Formula	Symmetry	Case	Method	Remark	Result	measured
BaCaMn<sub>4</sub>Sb<sub>4</sub>	Pm, No. 6	-	hybrid DFT (HSE06)	-	DOS within ~0.2 eV of E<sub>F</sub> 0.412 states/eV per atom; spin polarization near the Fermi level -9.19 %; maximum site-projected spin moment 4.091 μB	-
Pt<sub>3</sub>V	P6<sub>3</sub>/mmc, No. 194	ferromagnetic	hybrid DFT (HSE06)	-	DOS within ~0.2 eV of E<sub>F</sub> 0.603 states/eV per atom; spin polarization near the Fermi level 70.07 %; maximum site-projected spin moment 1.568 μB	Pt3V (phase not stated): ordered moment 1 μB (for V, 1.7 K, atomically ordered)
Co<sub>2</sub>Cu<sub>3</sub>W<sub>3</sub>	P-62m, No. 189	lattice parameters set to Ti<sub>3</sub>Co<sub>2</sub>Cu<sub>3</sub> values	DFT-PBEsol	doubtful: the average over energy may be far from the value at the Fermi level itself, and can even change the other way	DOS within ~0.2 eV of E<sub>F</sub> 0.841 states/eV per atom	-
Pt<sub>5</sub>W	P4/mmm, No. 123	-	DFT-PBEsol	doubtful: the average over energy may be far from the value at the Fermi level itself, and can even change the other way	DOS within ~0.2 eV of E<sub>F</sub> 1.196 states/eV per atom	-
In<sub>4</sub>Ni<sub>2</sub>Pt	R-3m, No. 166	uniaxial [0001] strain of +3%, laterally clamped	DFT-PBEsol	-	DOS within ~0.2 eV of E<sub>F</sub> 0.546 states/eV per atom; E<sub>strain</sub> 5.984 meV atom⁻¹; uniaxial tensile stress (negative in compression) 3.310 GPa	-
Br<sub>6</sub>KRe	R-3, No. 148	(0001) biaxial strain, ε = -3%	DFT (LDA)	-	DOS within ~0.2 eV of E<sub>F</sub> 0.605 states/eV per atom; spin polarization near the Fermi level 95.47 %; maximum site-projected spin moment 1.425 μB	-
LuSc2ZnN	P4/mmm	-	mBEEF	-	DOS within ~0.2 eV of E<sub>F</sub> 0.640 states/eV per atom	-
monteponite (cadmium(II) oxide)	-	-	WC+SOC	-	DOS within ~0.2 eV of E<sub>F</sub> 0.242 states/eV per atom; ⟨v<sub>F</sub>⟩ 2.258 10⁵ m/s	-